r2SCAN+rVV10 predicts that WOCl4 adsorbed on the clean Mo(110) surface (coverage 0.89 per nm², intact) (remark: partly dissociated, with a bond stretched by over 18%; at best metastable, as a reacted form is lower in r2SCAN+rVV10) has a shortest bond from adsorbate W to surface Mo of 2.52 angstrom, a shortest bond from adsorbate Cl to surface Mo of 2.56 angstrom, a shortest bond from adsorbate O to surface Mo of 2.13 angstrom, a maximum adsorption-induced W–O bond length change of 0.429 angstrom and a maximum adsorption-induced W–Cl bond length change of 0.272 angstrom.